Calculated properties

formula; system; functional; remark; result
elementary step CH₃CH₂OH* ⟶ CH₃CH₂O* + H* on a Ru(0001) surface precovered with hexafluoroacetylacetonate at 1.3 nm⁻²; 1.59 nm² cell, hfac: hexafluoroacetylacetonate; RPBE//rev-vdW-DF2; the barrier may be too high, as the path starts above the reactants' lowest state; "activation barrier relative to the adsorbed reactant 1.28 eV; reverse activation energy relative to the separately adsorbed products 1.68 eV"
reaction Ir(C2H4)2(Cp)* → Ir(C2H4)2* + (Cp)* on Si-terminated IrSi(011) (axes b < a < c); -; optB88-vdW//rev-vdW-DF2; "the same calculation in rev-vdW-DF2 missed its lab check; the barrier may be far too high, as the path may not begin at the reactant's lowest pose; DFT didn't follow the whole path"; "activation barrier relative to the adsorbed reactant 0.62 eV; apparent activation barrier, referenced to the gas-phase reactant -1.07 eV"